{"compound": "tetragonal Pd9Ni2S", "space_group": "P4/mmm, tetragonal", "method": "DFT (PBEsol)", "density [g/cm³]": 10.97, "mean distance to the nearest neighbour [Å]": 2.681, "lattice constant a [Å]": 3.798, "lattice constant c [Å]": 11.62, "mean distance from the S site to its 12 nearest neighbours [Å]": 2.745}
{"compound": "Ac2La4O8IBr", "space_group": "I4/mmm", "method": "hybrid DFT (HSE06)", "theoretical band gap [eV]": 3.97}
{"compound": "hexagonal trititanium aluminide (Ti3Al)", "space_group": "P6_3/mmc, hexagonal", "system": "under biaxial strain of -0.5% in the (11-20) plane", "method": "hybrid DFT (HSE06)", "theoretical band gap [eV]": 0.00, "experimental value": "unstrained Ti3Al (P63/mmc): band gap 0 eV (metallic, no gap)"}
{"compound": "monoclinic RuFeP4", "space_group": "P2/m, monoclinic", "system": "biaxially strained by +2% in the (001) plane, cell otherwise fixed", "method": "B1WC", "theoretical band gap [eV]": 1.24}
{"compound": "Pb3STeSe", "space_group": "C2/m", "method": "DFT (r2SCAN)", "volume [Å³ per atom]": 30.2}
{"compound": "orthorhombic Pb2SnHf3O9", "space_group": "Cmmm, orthorhombic", "system": "at the lattice parameters of Pb2SnTi3O9", "method": "GW (G0W0@r2SCAN)", "theoretical smallest direct gap [eV]": 2.802, "median energy of the optical transitions [eV]": 7.331}
{"compound": "monoclinic LuScTl2Se4", "space_group": "P2/m, monoclinic", "method": "rSCAN", "theoretical smallest direct gap [eV]": 1.088}
{"compound": "Ti3Ru2Tl3", "space_group": "P-62m", "method": "DFT (r2SCAN)", "volume [Å³ per atom]": 18.1}
{"compound": "monoclinic C14H24Pb2", "space_group": "C2/m, monoclinic", "method": "optB88-vdW", "theoretical smallest direct gap [eV]": 4.252}
{"compound": "rhombohedral Ti2MoCo6Ni3", "space_group": "R3m, rhombohedral", "method": "SevenNet-l3i5 (machine-learned potential)", "volume [Å³ per atom]": 11.6}
{"compound": "rhombohedral Mg3CdZn3O7", "space_group": "R3m, rhombohedral", "system": "under biaxial strain of -1.2% in the (0001) plane", "method": "DFT (r2SCAN)", "hole mass (harmonic mean over directions) [m_e]": 0.805, "energy relative to the unstrained cell [meV/atom]": 2.825, "mean in-plane stress, positive in tension [GPa]": -2.945}
{"compound": "rhombohedral CsOsBr6", "space_group": "R-3m, rhombohedral", "system": "at 1 GPa", "method": "PET-OMat-S (machine-learned potential)", "volume [Å³ per atom]": 35.6}
{"compound": "tetragonal Mg3La4Ge", "space_group": "P4/mmm, tetragonal", "method": "DFT-LDA", "theoretical band gap [eV]": 0.00}
{"compound": "monoclinic B2SbAs", "space_group": "Cm, monoclinic", "system": "Cm chemical order, 44% hetero-pairs", "method": "hybrid DFT (HSE06)", "theoretical band gap [eV]": 1.30}
{"compound": "monoclinic C2H12F6N6Ti", "space_group": "C2/m, monoclinic", "system": "at 2 GPa", "method": "r2SCAN+D3(BJ)", "theoretical band gap [eV]": 2.88}
{"compound": "tetragonal CrCo2Ni9", "space_group": "P4/mmm, tetragonal", "method": "DFT-LDA", "density of states within about 0.4 eV of the Fermi level [states/eV per atom]": 1.446, "spin polarisation near the Fermi level [%]": -32.36, "shear modulus (Hill average) [GPa]": 118.1, "Young's modulus (Hill average) [GPa]": 307.0, "elastic constant C11 [GPa]": 355.3, "elastic constant C12 [GPa]": 210.2}
{"compound": "tetragonal perovskite strontium zirconium oxide", "system": "at 3 GPa", "method": "DFT (PBEsol)", "remark": "doubtful", "hole mass (harmonic mean over directions) [m_e]": 0.797}
{"compound": "orthorhombic indium(II) oxide (InO)", "space_group": "Immm, orthorhombic", "method": "HSE12s", "theoretical smallest direct gap [eV]": 1.798, "hole mass (harmonic mean over directions) [m_e]": 0.306}
{"compound": "MnOsSe2", "space_group": "P-4m2", "method": "DFT-LDA", "energy of formation [eV per atom]": 0.01}
{"compound": "trigonal TiNb3CN3", "space_group": "P3m1, trigonal", "system": "under biaxial strain of +1.6% in the (0001) plane", "method": "PET-OMAD-S (machine-learned potential)", "energy relative to the unstrained cell [meV/atom]": 4.431, "mean in-plane stress, positive in tension [GPa]": 4.508}
{"compound": "Au2Ag2In", "space_group": "C2/c", "method": "optB86b-vdW", "theoretical band gap [eV]": 0.00}
{"compound": "TiAsO4F", "space_group": "C2/m", "method": "DFT (r2SCAN)", "remark": "doubtful", "mean electron mass [electron masses]": 5.10}
{"compound": "rhombohedral Zr2IrRu3", "space_group": "R-3m, rhombohedral", "method": "HSEsol", "remark": "doubtful: the average over energy may be far from the value at the Fermi level itself, and can even change the other way", "density of states within about 0.2 eV of the Fermi level [states/eV per atom]": 0.605}
{"compound": "tetragonal Ti2Co4CuRh", "space_group": "P4/mmm, tetragonal", "system": "at 10 GPa", "method": "DFT (r2SCAN)", "remark": "doubtful", "theoretical band gap [eV]": 0.00}